Q: What does r²SCAN+rVV10 give for wurtzite SiC, 180° domain wall, (11-20) wall plane (inversion domain boundary running along the armchair direction) (remark: not checked against measurements)?
A: The EDW is 548.7 mJ/m², the domain-wall migration barrier per unit area is 586.2 mJ/m², the field for barrierless sideways motion of the domain wall as a whole at T = 0 K is 39 MV/cm and the polarisation change across the domain wall is 382.8 μC/cm².

Q: What does LDA on r²SCAN+rVV10 geometries give for a 180° (10-10) domain wall in the R3c phase of LiNbO3 (X wall, +2% biaxial strain in the (0001) plane) (remark: not checked against measurements; the cell's two walls differ)?
A: The EDW is 124.9 mJ/m² and the domain-wall migration barrier per unit area is 12.5 mJ/m².

Task: estimate the PBEsol on r²SCAN+rVV10 geometries result for the 180° domain wall on (11-20) in wurtzite Zn0.917Be0.083O (the armchair inversion boundary, one random arrangement of 240 sites) (remark: not checked against measurements).
Answer: EDW 194 mJ/m² and mean domain-wall motion barrier (rigid planar wall, one step) 137 mJ/m²

Task: estimate the DFT (PBEsol) result for wurtzite GaN, 180° domain wall, (31-40) wall plane (IDB*-type boundary kinked every 3½ cells, advancing by displacement of its kinks, biaxially strained by +5% in the plane normal to the polar axis) (remark: not checked against measurements).
Answer: EDW 257.5 mJ/m², domain-wall migration barrier per unit area 103.3 mJ/m² and polarisation change across the domain wall 234.3 μC/cm²